Computed values

Task: estimate the r2SCAN+rVV10 result for FeIn2SiSe6 (space group No. 2).
Answer: volume 24.4 Å³/atom

Q: What does r²SCAN give for Y2TiAl (space group No. 1)?
A: The volume is 24.4 Å³/atom.